PBEsol predicts that NaLaScNbO6 (R3) (remark: doubtful: the cell and its end members may not have kept one structure) has a mixing energy relative to NaLa2NbO6 and NaSc2NbO6 in the R3 structure of -10.09 meV per atom.